Relaxed structures from a DFT study of interstitial O near the interface of nitrided SiO2 on Si(110)

They can include metastable forms and reference structures, such as a clean host or a free molecule. Learned potentials proposed many of the starting structures, and made any amorphous part.

A periodic cell (H4N8O69Si155, charge -2), relaxed in r2SCAN:
236
Lattice="10.8886 0 0 0 11.5491 0 -0.726 -0.4287 31.4864" pbc="T T T"
Si 1.321 7.771 0.534
Si 2.551 5.651 0.692
Si 7.753 1.776 0.867
Si 7.968 5.515 0.939
Si 6.678 7.494 0.925
Si 2.811 9.531 0.88
Si 6.542 11.34 0.922
Si 7.966 9.455 1.021
Si 1.253 11.35 0.974
Si 2.356 1.893 1.074
Si 1.088 3.866 1.084
Si 6.505 3.704 1.158
Si 10.781 7.612 2.576
Si 9.332 1.78 2.694
Si 3.826 5.715 2.74
Si 9.349 5.714 2.816
Si 5.306 7.535 2.849
Si 3.793 1.78 2.942
Si 10.614 3.755 2.924
Si 3.967 9.475 2.887
Si 9.358 9.492 2.892
Si 5.217 11.434 2.859
Si 10.735 11.412 2.871
Si 5.109 3.744 2.976
Si 1.151 7.579 4.603
Si 7.982 1.812 4.665
Si 2.519 5.669 4.715
Si 2.52 9.484 4.743
Si 6.626 11.447 4.738
Si 1.159 3.737 4.783
Si 6.606 3.744 4.787
Si 7.973 5.681 4.753
Si 6.597 7.571 4.805
Si 7.955 9.501 4.787
Si 1.167 11.418 4.809
Si 2.496 1.797 4.868
Si 10.654 7.619 6.523
Si 9.336 1.805 6.622
Si 3.909 1.807 6.737
Si 10.694 3.734 6.694
Si 5.23 3.765 6.699
Si 9.338 5.664 6.674
Si 5.195 7.524 6.694
Si 3.903 9.498 6.66
Si 9.299 9.524 6.702
Si 5.26 11.423 6.671
Si 10.687 11.423 6.706
Si 3.763 5.632 6.753
Si 1.129 7.687 8.409
Si 1.165 -0.102 8.632
Si 2.528 1.818 8.645
Si 7.972 1.77 8.557
Si 1.153 3.72 8.612
Si 6.644 3.71 8.576
Si 7.975 5.658 8.609
Si 6.615 7.585 8.582
Si 2.53 9.542 8.564
Si 6.609 11.397 8.611
Si 7.993 9.489 8.659
Si 2.35 5.731 8.862
Si 9.321 1.726 10.499
Si 10.645 3.649 10.511
Si 5.337 3.677 10.516
Si 4.059 5.612 10.486
Si 9.333 5.625 10.534
O 1.433 6.075 10.493
Si 0.05 7.355 10.506
Si 5.293 7.588 10.517
Si 3.866 9.473 10.52
Si -0.224 11.343 10.537
Si 3.902 1.8 10.567
Si 9.408 9.333 10.555
Si 5.236 11.402 10.554
Si 2.353 5.738 12.101
Si 1.167 -0.102 12.447
Si 7.967 1.761 12.429
Si 1.154 3.723 12.412
Si 6.608 -0.148 12.497
Si 2.528 1.812 12.494
Si 6.644 3.699 12.453
Si 7.961 5.663 12.453
Si 6.618 7.601 12.455
Si 2.54 9.548 12.479
Si 8.002 9.499 12.465
Si 1.13 7.693 12.587
Si 3.822 5.64 14.157
Si -0.259 3.722 14.285
Si 5.205 3.741 14.311
Si 5.221 7.551 14.344
Si -0.196 -0.116 14.374
Si 3.895 1.783 14.435
Si 9.305 1.776 14.358
Si 9.32 5.672 14.389
Si 3.938 9.533 14.372
Si 9.311 9.544 14.439
Si 5.3 -0.121 14.479
Si -0.236 7.628 14.47
Si 1.121 3.749 16.145
Si 2.526 5.623 16.105
Si 6.581 3.696 16.192
Si 1.292 7.604 16.248
Si 6.669 7.632 16.216
Si 1.091 -0.13 16.338
Si 2.421 1.821 16.304
Si 7.956 1.8 16.299
Si 7.912 5.645 16.299
Si 2.553 9.57 16.263
Si 8.055 9.526 16.436
Si 6.615 -0.15 16.488
Si 3.916 5.647 17.948
Si 5.218 7.567 18.003
Si 5.226 3.728 18.078
Si -0.156 3.784 18.071
Si 9.427 5.71 18.08
Si 3.743 1.797 18.234
Si 9.332 1.881 18.196
Si 0.01 7.504 18.154
Si 3.797 9.392 18.247
Si -0.256 -0.064 18.314
Si 5.083 -0.086 18.348
Si 9.48 9.382 18.379
O 0.948 3.977 19.309
O 6.321 4.02 19.324
H 8.476 1.952 19.417
O 3.204 5.831 19.436
O 5.935 7.469 19.489
O 2.762 8.918 19.473
O 0.711 0.233 19.624
O 9.055 5.945 19.709
N 0.652 7.093 19.782
O 8.631 9.038 19.77
O 5.623 0.415 19.891
N 3.151 1.438 19.911
Si 1.85 8.075 20.536
Si 1.654 1.056 20.633
Si 10.278 6.343 20.736
Si 4.606 1.302 20.839
Si 1.044 3.915 20.925
Si 5.991 4.05 20.912
Si 3.439 5.685 21.029
Si 5.909 7.143 21.06
O 4.957 2.85 21.155
O 0.886 2.344 21.294
N 5.182 5.555 21.346
Si 8.543 8.458 21.283
O 1.099 9.239 21.398
O 2.502 4.429 21.46
O 7.418 7.324 21.539
N -0.234 4.881 21.597
O 7.333 3.583 21.719
N 2.818 7.166 21.702
O 9.83 7.566 21.72
O 2.001 0.121 21.899
O 5.143 8.306 21.907
O 8.294 9.758 22.195
O 4.654 0.658 22.321
O 8.229 0.91 22.326
Si 1.707 10.227 22.512
Si 7.799 2.433 22.788
Si 3.796 8.129 22.783
O 3.073 9.547 23.062
Si 8.035 11.03 23.129
Si 10.004 4.501 23.153
O 9.176 3.094 23.366
O 8.977 5.65 23.648
Si 5.504 0.763 23.69
O 6.476 2.109 23.738
O 0.66 10.426 23.697
O 6.528 11.048 23.739
O 0.471 4.468 24.059
O 4.213 7.567 24.254
O 9.047 10.878 24.374
O 6.74 6.844 24.506
O 4.412 0.68 24.896
Si 8.152 6.165 24.944
Si -0.345 10.629 24.911
Si 5.323 6.977 25.279
Si 0.917 5.189 25.425
O 0.782 6.825 25.386
O 4.82 5.516 25.699
O 9.037 7.313 25.656
O 0.049 0.41 25.752
O 2.386 4.641 25.836
H 7.87 5.051 25.857
O -0.216 9.312 25.853
Si -0.376 7.726 26.143
Si 4.13 -0.074 26.302
O 4.947 10.103 26.29
O -0.248 4.765 26.471
Si 3.823 4.679 26.621
O 5.553 7.733 26.707
O 2.599 11.072 26.706
O 4.632 3.281 26.827
Si -0.442 0.804 27.242
O 8.961 0.16 27.382
Si 5.611 9.177 27.426
O 4.73 0.806 27.508
O -0.455 2.387 27.481
O 7.131 9.689 27.638
O -0.28 7.448 27.733
Si -0.197 3.936 27.842
Si 4.844 2.293 28.1
O 3.573 5.318 28.091
Si 1.887 10.735 28.143
O 0.607 0.152 28.298
O 1.475 9.191 28.381
Si 8.196 10.665 28.355
O 1.262 4.163 28.474
O 4.792 9.209 28.849
O 9.591 4.54 28.857
O 6.209 2.29 28.965
Si 0.687 7.877 28.956
O 9.339 9.727 29.002
O 3.634 2.697 29.071
Si 2.315 5.214 29.124
O 1.763 6.716 29.22
O 2.958 11.045 29.33
O 7.435 -0.004 29.471
O 8.606 2.383 29.779
Si 7.255 1.529 29.986
Si 3.989 9.995 30.045
Si 9.129 3.84 30.243
H 2.724 0.975 30.523
N -0.117 8.02 30.479
Si 9.668 9.341 30.539
Si 3.436 3.104 30.629
N 2.646 4.648 30.701
O 8.064 4.79 30.997
O 3.104 9.047 31.022
O 4.977 10.872 30.964
N 2.634 1.733 31.193
O -0.485 3.533 31.157
H 5.083 7.102 31.197
O 8.267 8.948 31.214
O -0.559 10.661 31.22
O 4.891 3.357 31.262

A periodic cell (H4N8O69Si155, charge -2), relaxed in r2SCAN:
236
Lattice="10.8886 0 0 0 11.5491 0 -0.726 -0.4287 31.4864" pbc="T T T"
Si 1.329 7.814 0.529
Si 2.551 5.688 0.69
Si 7.761 1.821 0.867
Si 7.968 5.565 0.923
Si 6.677 7.546 0.912
Si 2.814 9.575 0.884
Si 6.547 11.389 0.916
Si 7.969 9.503 1.007
Si 1.255 11.391 0.97
Si 2.352 1.933 1.073
Si 1.087 3.908 1.087
Si 6.516 3.749 1.153
Si 10.778 7.663 2.542
Si 9.332 1.832 2.696
Si 3.844 5.76 2.731
Si 9.345 5.768 2.802
Si 5.309 7.591 2.837
Si 3.791 1.826 2.939
Si 10.603 3.808 2.919
Si 3.973 9.532 2.891
Si 9.363 9.547 2.874
Si 5.225 11.485 2.854
Si 10.736 11.462 2.862
Si 5.112 3.782 2.964
Si 1.145 7.639 4.559
Si 6.619 -0.063 4.743
Si 7.975 1.85 4.664
Si 2.486 5.714 4.667
Si 7.96 5.712 4.723
Si 2.515 9.537 4.738
Si 2.473 1.841 4.849
Si 1.139 3.78 4.779
Si 6.602 3.78 4.771
Si 6.609 7.619 4.783
Si 7.964 9.543 4.767
Si 1.15 11.463 4.807
Si 10.642 7.609 6.458
Si 9.313 1.841 6.63
Si 3.847 5.678 6.625
Si 9.302 5.686 6.65
Si 3.86 1.831 6.725
Si 5.215 3.743 6.677
Si 10.664 3.762 6.687
Si 5.206 7.597 6.669
Si 3.859 9.529 6.681
Si 9.299 9.534 6.686
Si 10.658 11.448 6.701
Si 5.216 11.456 6.655
Si 1.1 7.594 8.354
Si 7.903 5.637 8.549
Si 2.477 5.674 8.549
Si 1.139 -0.116 8.618
Si 6.553 -0.09 8.591
Si 2.504 1.804 8.643
Si 7.95 1.81 8.565
Si 1.146 3.736 8.596
Si 6.558 3.721 8.591
Si 6.564 7.581 8.59
Si 2.474 9.493 8.587
Si 7.882 9.527 8.564
Si 10.46 7.58 10.133
Si 5.206 -0.144 10.54
Si 9.334 1.793 10.497
Si -0.214 3.731 10.502
Si 5.203 3.727 10.506
Si 9.245 5.614 10.469
Si 3.838 5.66 10.502
Si 5.206 7.569 10.512
Si 3.841 9.486 10.531
Si 9.224 9.535 10.475
Si -0.224 11.392 10.53
Si 3.863 1.792 10.569
O 0.723 7.623 11.276
Si 7.944 1.768 12.402
Si 1.156 3.715 12.433
Si 6.596 3.706 12.412
Si 7.947 5.641 12.434
Si 6.584 7.564 12.426
Si 1.149 -0.164 12.468
Si 6.588 -0.148 12.481
Si 2.501 1.759 12.492
Si 2.61 5.576 12.51
Si 7.957 9.471 12.464
Si 2.63 9.545 12.556
Si 1.406 7.564 12.742
Si 9.278 1.741 14.348
Si 5.263 3.634 14.338
Si -0.279 3.676 14.284
Si -0.228 -0.161 14.371
Si 3.873 1.738 14.444
Si 3.995 5.584 14.376
Si 9.311 5.628 14.374
Si -0.209 7.548 14.447
Si 5.275 7.565 14.373
Si 3.987 9.537 14.441
Si 9.324 9.47 14.409
Si 5.335 -0.124 14.5
Si 1.101 3.687 16.148
Si 6.611 3.636 16.226
Si 2.494 5.569 16.166
Si 1.066 -0.178 16.336
Si 7.984 1.749 16.319
Si 2.409 1.764 16.31
Si 7.922 5.594 16.3
Si 1.286 7.567 16.26
Si 6.692 7.585 16.251
Si 2.547 9.533 16.284
Si 8.08 9.475 16.424
Si 6.641 -0.19 16.502
Si 3.915 5.602 17.982
Si 5.212 7.527 18.017
Si -0.155 3.739 18.089
Si 5.228 3.684 18.09
Si 9.432 5.665 18.088
Si 3.746 1.753 18.232
Si 9.343 1.837 18.22
Si 0.013 7.461 18.168
Si -0.255 -0.11 18.322
Si 5.092 -0.128 18.349
Si 3.791 9.355 18.267
Si 9.486 9.341 18.385
O 0.96 3.949 19.314
O 6.321 3.99 19.334
H 8.47 1.901 19.429
O 3.205 5.793 19.465
O 5.928 7.429 19.502
O 2.768 8.875 19.498
O 0.731 0.183 19.618
O 9.053 5.908 19.714
N 0.654 7.054 19.795
O 8.623 8.994 19.769
O 5.631 0.384 19.89
N 3.16 1.404 19.909
Si 1.663 1.018 20.628
Si 1.848 8.037 20.559
Si 10.274 6.306 20.743
Si 4.614 1.269 20.84
Si 1.045 3.879 20.933
Si 5.995 4.02 20.924
Si 3.438 5.649 21.059
Si 5.904 7.111 21.075
O 4.962 2.818 21.16
O 0.886 2.304 21.285
Si 8.541 8.428 21.288
N 5.183 5.522 21.366
O 1.094 9.203 21.416
O 2.5 4.39 21.481
N -0.236 4.844 21.602
O 7.414 7.298 21.55
O 7.341 3.558 21.725
N 2.815 7.129 21.729
O 9.826 7.531 21.724
O 2.018 0.086 21.891
O 5.136 8.277 21.913
O 8.301 9.735 22.194
O 4.663 0.626 22.321
O 8.237 0.887 22.327
Si 1.707 10.202 22.518
Si 7.809 2.409 22.794
Si 3.796 8.104 22.8
O 3.068 9.521 23.074
Si 8.04 11.007 23.13
Si 10.007 4.48 23.166
O 9.184 3.07 23.378
Si 5.511 0.742 23.691
O 6.484 2.086 23.739
O 8.976 5.627 23.656
O 0.66 10.432 23.695
O 6.533 11.025 23.74
O 0.479 4.466 24.064
O 4.223 7.56 24.273
O 9.049 10.861 24.377
O 6.754 6.85 24.518
O 4.418 0.678 24.895
Si -0.339 10.636 24.914
Si 8.166 6.168 24.953
Si 5.341 6.984 25.297
Si 0.93 5.202 25.422
O 0.8 6.838 25.376
O 9.059 7.325 25.64
O 0.045 0.426 25.744
O 4.844 5.522 25.717
O 2.4 4.657 25.831
H 7.887 5.068 25.883
O -0.196 9.324 25.858
Si -0.358 7.737 26.139
Si 4.132 -0.064 26.306
O 4.942 10.109 26.296
O -0.237 4.789 26.47
Si 3.832 4.69 26.627
O 5.571 7.747 26.721
O 2.598 11.094 26.703
O 4.631 3.288 26.828
Si -0.441 0.829 27.235
O 8.96 0.19 27.375
Si 5.616 9.196 27.436
O 4.735 0.817 27.51
O -0.447 2.412 27.471
O 7.132 9.721 27.642
O -0.268 7.46 27.728
Si -0.189 3.96 27.841
Si 4.847 2.304 28.105
O 3.579 5.335 28.093
Si 1.887 10.759 28.141
O 0.607 0.176 28.291
O 1.478 9.214 28.376
Si 8.203 10.695 28.355
O 1.269 4.186 28.476
O 9.598 4.572 28.848
O 4.798 9.236 28.858
O 6.214 2.307 28.965
Si 0.693 7.901 28.953
O 9.35 9.757 28.991
O 3.639 2.717 29.074
Si 2.321 5.24 29.127
O 1.771 6.743 29.219
O 2.958 11.074 29.326
O 7.454 0.027 29.478
O 8.611 2.424 29.775
Si 7.266 1.561 29.989
Si 3.994 10.032 30.048
Si 9.13 3.883 30.239
H 2.721 1.009 30.526
N -0.111 8.054 30.473
Si 9.675 9.377 30.531
Si 3.443 3.134 30.631
N 2.653 4.679 30.704
O 8.064 4.841 30.979
O 3.112 9.089 31.03
O 4.979 10.922 30.958
N 2.634 1.768 31.194
O -0.488 3.583 31.161
H 5.078 7.156 31.188
O 8.268 8.988 31.199
O -0.554 10.697 31.213
O 4.899 3.389 31.257

A periodic cell (H4N8O69Si155), relaxed in r2SCAN:
236
Lattice="10.8886 0 0 0 11.5491 0 -0.726 -0.4287 31.4864" pbc="T T T"
Si 1.3 7.769 0.498
Si 2.52 5.644 0.666
Si 7.732 1.775 0.853
Si 7.918 5.516 0.898
Si 6.629 7.495 0.892
Si 2.778 9.536 0.86
Si 1.208 11.344 0.949
Si 6.517 11.344 0.897
Si 2.302 1.889 1.04
Si 7.927 9.448 0.98
Si 6.474 3.693 1.137
Si 1.048 3.871 1.064
Si 10.741 7.615 2.524
Si 9.293 1.78 2.683
Si 3.804 5.71 2.716
Si 9.307 5.718 2.772
Si 5.266 7.543 2.822
Si 5.185 11.434 2.836
Si 10.692 11.411 2.848
Si 3.747 1.773 2.909
Si 5.067 3.732 2.949
Si 10.567 3.759 2.902
Si 3.928 9.482 2.874
Si 9.319 9.493 2.852
Si 1.103 7.591 4.545
Si 7.943 1.808 4.655
Si 6.568 3.739 4.748
Si 2.453 5.673 4.659
Si 7.929 5.677 4.704
Si 2.476 9.492 4.727
Si 6.581 11.445 4.723
Si 2.44 1.796 4.829
Si 1.107 3.733 4.76
Si 6.574 7.58 4.762
Si 7.929 9.506 4.752
Si 1.111 11.418 4.79
Si 10.616 7.588 6.459
Si 9.285 1.812 6.619
Si 3.826 5.658 6.61
Si 9.279 5.652 6.627
Si 5.196 11.44 6.648
Si 3.839 1.811 6.701
Si 5.202 3.732 6.664
Si 10.649 3.737 6.676
Si 5.186 7.582 6.659
Si 3.833 9.508 6.666
Si 9.269 9.512 6.669
Si 10.636 11.427 6.694
Si 1.081 7.583 8.354
Si 7.892 5.643 8.543
Si 1.13 -0.117 8.604
Si 6.539 -0.094 8.585
Si 2.5 1.806 8.636
Si 7.94 1.809 8.57
Si 1.136 3.732 8.584
Si 6.552 3.72 8.578
Si 2.467 5.673 8.55
Si 6.546 7.579 8.581
Si 2.463 9.494 8.59
Si 7.869 9.53 8.563
Si 10.467 7.597 10.151
Si -0.209 -0.14 10.532
Si 5.213 -0.13 10.549
Si 9.335 1.803 10.501
Si -0.204 3.747 10.507
Si 5.214 3.748 10.514
Si 9.245 5.625 10.46
Si 3.839 5.675 10.501
Si 5.215 7.586 10.52
Si 3.838 9.494 10.536
Si 9.22 9.548 10.469
Si 3.868 1.807 10.562
O 0.717 7.673 11.298
Si 7.962 1.8 12.416
Si 1.167 3.738 12.439
Si 6.613 3.732 12.419
Si 7.961 5.677 12.447
Si 6.595 7.594 12.435
Si 1.168 -0.138 12.471
Si 6.605 -0.119 12.486
Si 2.522 1.793 12.496
Si 2.618 5.609 12.522
Si 7.97 9.503 12.476
Si 2.647 9.573 12.577
Si 1.416 7.596 12.756
Si -0.254 3.719 14.301
Si -0.196 -0.115 14.381
Si 3.898 1.778 14.447
Si 9.302 1.781 14.358
Si 5.289 3.68 14.354
Si 4.012 5.625 14.384
Si 9.334 5.669 14.386
Si 5.302 7.608 14.393
Si 9.352 9.517 14.417
Si 5.366 -0.079 14.513
Si -0.178 7.593 14.476
Si 4.018 9.584 14.455
Si 1.133 3.735 16.158
Si 6.639 3.681 16.242
Si 2.528 5.616 16.182
Si 1.097 -0.129 16.347
Si 2.442 1.814 16.325
Si 8.013 1.797 16.337
Si 7.953 5.64 16.313
Si 1.326 7.616 16.277
Si 6.725 7.631 16.267
Si 2.582 9.587 16.301
Si 8.11 9.521 16.436
Si 6.674 -0.144 16.513
Si 3.951 5.64 17.997
Si 5.243 7.57 18.036
Si 5.259 3.721 18.113
Si -0.121 3.781 18.103
Si 9.469 5.708 18.096
Si 9.373 1.881 18.238
Si 0.046 7.505 18.184
Si -0.23 -0.07 18.342
Si 3.772 1.79 18.252
Si 3.823 9.396 18.284
Si 5.122 -0.086 18.367
Si 9.514 9.377 18.401
O 0.997 3.984 19.316
O 6.352 4.024 19.346
H 8.493 1.957 19.439
O 3.231 5.827 19.467
O 5.948 7.472 19.517
O 2.792 8.91 19.494
O 0.762 0.214 19.624
O 9.082 5.952 19.709
N 0.683 7.09 19.798
O 8.647 9.021 19.767
O 5.664 0.428 19.894
N 3.186 1.426 19.913
Si 1.689 1.048 20.645
Si 1.877 8.074 20.569
Si 10.3 6.34 20.753
Si 4.639 1.301 20.855
Si 1.069 3.913 20.942
Si 6.017 4.05 20.94
Si 3.462 5.682 21.067
Si 5.928 7.141 21.094
O 4.97 2.855 21.153
O 0.908 2.336 21.281
Si 8.56 8.456 21.294
N 5.205 5.553 21.369
O 1.123 9.244 21.413
O 2.524 4.423 21.482
O 7.444 7.315 21.547
N -0.22 4.87 21.596
O 7.354 3.573 21.738
N 2.841 7.164 21.726
O 9.855 7.57 21.724
O 2.039 0.118 21.906
O 5.163 8.304 21.934
O 8.3 9.764 22.183
O 4.684 0.653 22.326
O 8.243 0.902 22.34
Si 1.729 10.231 22.533
Si 7.818 2.422 22.812
Si 3.816 8.13 22.816
O 3.091 9.547 23.084
Si 8.045 11.021 23.141
Si 10.017 4.493 23.162
O 9.199 3.083 23.378
O 8.986 5.643 23.642
Si 5.52 0.756 23.708
O 0.673 10.448 23.701
O 6.491 2.103 23.755
O 6.539 11.039 23.752
O 0.493 4.469 24.048
O 4.223 7.556 24.277
O 9.056 10.85 24.38
O 6.749 6.837 24.512
O 4.413 0.674 24.897
Si 8.168 6.167 24.943
Si -0.333 10.631 24.918
Si 5.338 6.963 25.296
Si 0.931 5.19 25.417
O 0.802 6.826 25.372
O 9.057 7.327 25.632
O 4.837 5.501 25.709
O 0.036 0.42 25.754
O 2.393 4.637 25.837
H 7.897 5.057 25.865
O -0.184 9.315 25.857
Si -0.356 7.727 26.127
Si 4.114 -0.082 26.298
O 4.899 10.075 26.284
O -0.248 4.77 26.451
Si 3.829 4.668 26.622
O 5.562 7.72 26.724
O 2.575 11.094 26.701
O 4.627 3.265 26.825
Si -0.461 0.817 27.24
O 8.939 0.177 27.38
Si 5.589 9.173 27.422
O 4.732 0.783 27.508
O -0.468 2.398 27.482
O 7.1 9.713 27.623
O -0.266 7.432 27.717
Si -0.214 3.95 27.826
Si 4.829 2.274 28.093
O 3.571 5.306 28.095
Si 1.863 10.747 28.132
O 0.579 0.155 28.301
Si 8.177 10.67 28.338
O 1.465 9.2 28.382
O 1.236 4.187 28.478
O 9.561 4.553 28.831
Si 0.688 7.877 28.939
O 4.776 9.21 28.852
O 6.187 2.281 28.975
O 9.314 9.714 28.976
O 3.609 2.678 29.056
Si 2.306 5.224 29.115
O 1.775 6.732 29.237
O 2.933 11.056 29.324
O 7.435 -0.013 29.483
O 8.591 2.387 29.775
Si 7.246 1.524 29.972
Si 3.966 10.006 30.029
Si 9.091 3.857 30.212
H 2.676 0.967 30.497
N -0.136 8.015 30.459
Si 9.635 9.325 30.508
Si 3.4 3.088 30.606
N 2.627 4.641 30.696
O 8.009 4.798 30.96
O 3.089 9.064 31.027
O 4.947 10.893 30.952
N 2.581 1.725 31.168
O -0.535 3.579 31.156
H 5.018 7.101 31.177
O 8.238 8.916 31.19
O -0.612 10.645 31.213
O 4.851 3.324 31.254

A periodic cell (H4N8O69Si155), relaxed in HSE06:
236
Lattice="10.8886 0 0 0 11.5491 0 -0.726 -0.4287 31.4864" pbc="T T T"
Si 1.351 7.775 0.511
Si 2.571 5.652 0.676
Si 7.774 1.769 0.857
Si 7.994 5.512 0.944
Si 6.714 7.494 0.93
Si 2.842 9.529 0.876
Si 6.57 11.333 0.922
Si 7.996 9.454 1.04
Si 1.291 11.349 0.977
Si 2.39 1.895 1.067
Si 1.119 3.866 1.084
Si 6.536 3.697 1.16
Si 10.805 7.616 2.525
Si 9.362 1.778 2.675
Si 3.875 5.705 2.712
Si 9.386 5.714 2.817
Si 5.339 7.538 2.846
Si 3.827 1.774 2.941
Si 10.64 3.752 2.922
Si 4.007 9.48 2.878
Si 9.399 9.497 2.903
Si 5.26 11.433 2.867
Si 10.768 11.417 2.867
Si 5.143 3.735 2.977
Si 1.19 7.59 4.516
Si 8.031 1.807 4.649
Si 2.527 5.664 4.647
Si 2.55 9.497 4.716
Si 6.677 11.448 4.74
Si 1.178 3.726 4.783
Si 6.664 3.733 4.76
Si 8.017 5.681 4.756
Si 6.658 7.578 4.779
Si 8.016 9.499 4.808
Si 1.183 11.422 4.812
Si 2.521 1.794 4.861
Si -0.147 7.588 6.434
Si 9.34 1.812 6.631
Si 3.949 5.631 6.557
Si 3.955 9.531 6.614
Si 3.913 1.809 6.742
Si 5.308 3.718 6.672
Si 10.703 3.736 6.69
Si 9.373 5.674 6.685
Si 5.273 7.58 6.667
Si 9.362 9.488 6.729
Si 10.69 11.425 6.705
Si 5.303 11.45 6.66
Si 1.375 7.583 8.21
Si 2.609 5.617 8.476
Si 2.603 9.551 8.517
Si 7.969 1.807 8.57
Si 1.166 3.749 8.602
Si 6.626 3.748 8.61
Si 7.993 5.678 8.626
Si 6.604 7.578 8.611
Si 1.159 11.417 8.619
Si 6.616 11.42 8.623
Si 2.513 1.807 8.65
Si 7.978 9.489 8.655
O 0.264 7.571 9.384
Si -0.216 -0.134 10.548
Si 9.329 1.804 10.499
Si -0.212 3.746 10.525
Si 5.226 3.739 10.512
Si 3.86 5.666 10.476
Si 5.224 7.583 10.517
Si 3.859 9.499 10.511
Si 5.225 -0.126 10.555
Si 3.872 1.805 10.566
Si 9.214 5.602 10.652
Si 9.21 9.563 10.67
Si 10.43 7.585 10.828
Si 7.933 1.797 12.416
Si 1.139 3.722 12.44
Si 2.483 5.664 12.405
Si 2.493 9.511 12.445
Si 1.137 -0.116 12.468
Si 6.532 -0.086 12.524
Si 2.508 1.795 12.499
Si 6.537 3.692 12.455
Si 7.848 5.628 12.539
Si 1.12 7.588 12.548
Si 6.551 7.592 12.456
Si 7.863 9.545 12.569
Si -0.301 3.717 14.298
Si 5.164 3.694 14.34
Si 3.876 5.657 14.301
Si -0.244 -0.117 14.375
Si 9.257 1.778 14.352
Si 9.268 5.656 14.421
Si 5.207 7.606 14.369
Si 3.871 9.544 14.361
Si 5.234 -0.104 14.497
Si 3.818 1.777 14.47
Si -0.258 7.589 14.454
Si 9.287 9.525 14.451
Si 1.068 3.738 16.162
Si 6.547 3.692 16.211
Si 2.455 5.622 16.15
Si 6.651 7.633 16.233
Si 1.034 -0.133 16.344
Si 2.361 1.813 16.33
Si 7.911 1.791 16.291
Si 7.873 5.64 16.325
Si 1.24 7.611 16.256
Si 2.504 9.574 16.26
Si 8.034 9.523 16.448
Si 6.574 -0.162 16.485
Si 3.893 5.639 17.961
Si 5.183 7.566 18.006
Si 5.187 3.711 18.091
Si -0.21 3.782 18.088
Si 9.393 5.714 18.099
Si 3.703 1.786 18.245
Si 9.28 1.878 18.19
Si -0.031 7.509 18.173
Si 3.757 9.386 18.24
Si -0.302 -0.058 18.323
Si 5.04 -0.094 18.349
Si 9.446 9.388 18.399
O 0.894 3.968 19.311
O 6.288 4.011 19.313
H 8.408 1.944 19.395
O 3.17 5.83 19.428
O 2.718 8.902 19.441
O 5.905 7.466 19.475
O 0.674 0.26 19.607
O 9.031 5.943 19.715
N 0.62 7.092 19.778
O 8.593 9.045 19.771
O 5.582 0.407 19.875
N 3.122 1.423 19.902
Si 1.827 8.07 20.535
Si 1.623 1.058 20.635
Si 10.249 6.345 20.747
Si 4.577 1.295 20.84
Si 1.012 3.919 20.932
Si 5.962 4.042 20.907
Si 3.414 5.686 21.024
Si 5.882 7.141 21.05
O 4.917 2.849 21.119
O 0.868 2.348 21.291
N 5.156 5.553 21.322
Si 8.51 8.468 21.289
O 2.475 4.433 21.443
O 1.083 9.239 21.384
O 7.389 7.331 21.521
N -0.256 4.889 21.604
O 7.298 3.566 21.705
N 2.801 7.167 21.688
O 9.8 7.578 21.71
O 1.976 0.112 21.881
O 5.112 8.306 21.877
O 8.269 9.771 22.188
O 4.643 0.665 22.318
O 8.217 0.917 22.327
Si 1.685 10.222 22.507
Si 7.779 2.434 22.788
Si 3.781 8.131 22.775
O 3.051 9.544 23.044
Si 8.024 11.039 23.132
Si 9.984 4.507 23.167
O 9.148 3.107 23.356
Si 5.493 0.768 23.691
O 6.458 2.115 23.732
O 8.965 5.657 23.658
O 0.64 10.424 23.683
O 6.518 11.059 23.734
O 0.454 4.463 24.06
O 4.216 7.58 24.236
O 9.04 10.877 24.367
O 6.737 6.852 24.519
O 4.406 0.683 24.895
Si -0.355 10.618 24.905
Si 8.14 6.16 24.96
Si 5.316 6.992 25.274
Si 0.913 5.172 25.428
O 0.775 6.805 25.393
O 4.798 5.537 25.685
O 9.033 7.291 25.683
O 0.052 0.388 25.753
O 2.383 4.626 25.832
O -0.223 9.292 25.829
H 7.853 5.036 25.859
Si -0.377 7.713 26.143
Si 4.146 -0.061 26.308
O 4.992 10.138 26.311
O -0.239 4.738 26.481
Si 3.819 4.691 26.612
O 5.537 7.749 26.7
O 2.626 11.059 26.717
O 4.655 3.314 26.832
Si -0.425 0.785 27.244
O 8.98 0.141 27.392
Si 5.628 9.181 27.432
O 4.724 0.84 27.505
O -0.44 2.364 27.497
O -0.266 7.459 27.736
O 7.151 9.666 27.664
Si -0.182 3.912 27.849
Si 4.863 2.32 28.094
O 3.563 5.332 28.08
Si 1.912 10.726 28.147
O 0.628 0.134 28.295
O 1.506 9.182 28.392
Si 8.21 10.656 28.363
O 1.271 4.146 28.491
O 9.613 4.526 28.867
O 4.812 9.21 28.857
O 6.225 2.297 28.967
Si 0.705 7.877 28.951
O 9.347 9.729 29.032
O 3.666 2.727 29.078
Si 2.32 5.208 29.119
O 1.755 6.701 29.244
O 2.973 11.04 29.345
O 7.449 0 29.47
O 8.618 2.387 29.809
Si 7.269 1.531 29.971
Si 4.01 9.991 30.046
Si 9.148 3.842 30.252
H 2.749 0.987 30.517
N -0.088 8.028 30.485
Si 3.463 3.115 30.631
Si 9.695 9.344 30.554
N 2.667 4.653 30.704
O 8.094 4.799 31.014
O 3.134 9.044 31.034
O 4.996 10.854 30.983
N 2.667 1.738 31.195
O -0.478 3.535 31.185
H 5.118 7.107 31.208
O -0.529 10.658 31.244
O 4.906 3.368 31.286
O 8.314 8.94 31.261
